Computed values

Calculations on α-Ag₃VO₄ (+3% biaxial strain in the (001) plane, other dimensions held) with PBE yield a hole effective mass m_h* harmonically averaged over directions of 1.328 m_e, a strain energy of 9.559 meV per atom and a mean in-plane normal stress in the tension-positive convention of 2.934 GPa.
Calculations on orthorhombic Zn₂HgTe₃ (Imm2, No. 44) with HSE06@PBE yield a theoretical band-gap energy of 1.0 eV.
With PBEsol+D3(BJ), we obtain for AlIn2GaAs2P2 (Pmm2) (remark: doubtful: it includes the strain energy of another functional's geometry) an E_form of -0.2 eV/atom.
With HSE06, we obtain for a 2D slab of Sb₂Se₃ (-1% biaxial strain in its plane) a theoretical band-gap energy of 1.3 eV.
With LDA, we obtain for L12 PdFe₃ (spins ferromagnetic) (remark: doubtful: it includes the strain energy of another functional's geometry) an E_form of 0.2 eV/atom.
Calculations on orthorhombic PdCo₃ (Cmmm, No. 65) with PBE yield a V/N of 12 Å³ per atom.
With PBEsol, we obtain for tetragonal ZnGeP₂ (I4̄2d, No. 122) (on the lattice of CdGeP2) a mean distance to the closest neighbouring atom of 2.423 Å and an average of the 4 shortest interatomic distances from the Zn site of 2.456 Å.
Calculations on LaTaO4 (P2/c) (+1% uniaxial strain along [001], other dimensions held) with PBEsol yield an electron effective mass of 1.66 m_e.
With PBEsol, we obtain for tetragonal BaSrBi (I4/mmm, No. 139) (+1% biaxial strain in the (001) plane) a theoretical band-gap energy of 0.0 eV.
Calculations on trigonal Sc₂GaN₃ (P3̄m1, No. 164) (+1% biaxial strain in the (0001) plane, other dimensions held) with SCAN yield a theoretical band-gap energy of 1.2 eV.
Calculations on Sr3CdF8 (Pm-3m) with PBEsol yield a direction-averaged optical dielectric constant of 2.388, a n_avg (long-wavelength limit, mean over directions) of 1.545 and a birefringence Δn (n_e − n_o) of 0.000.
Calculations on monoclinic ordered W₀.₅Mo₀.₅STe (Cm, No. 8) (+1.5% biaxial strain in the (100) plane) with r²SCAN+D3(BJ) yield a distance from W to its farthest first-shell neighbor of 2.391 Å and a strain perpendicular to the (100) plane of -1.036 %.
Calculations on W2MoSi6 (C222) (+0.8% biaxial strain in the (100) plane) with PET-MAD-S 1.6 (machine-learned potential) yield a strain energy of 2.146 meV per atom and a mean in-plane normal stress in the tension-positive convention of 3.355 GPa.
With AM05, we obtain for tetragonal Sr₂PbTiO₆ (P4/mmm, No. 123) (remark: without LO-TO splitting) a maximum zone-center phonon frequency (no LO-TO splitting) of 785 cm^-1.
Calculations on ReWS2Se2 (P-6m2) with optB88-vdW yield a magnetic moment of 0.0 μ_B/atom.
With vdW-DF-C09, we obtain for monoclinic ordered Zr₀.₂₅Ti₀.₇₅O₂ (Cm, No. 8) (+3% biaxial strain in the (010) plane) an electron effective mass of 0.79 m_e.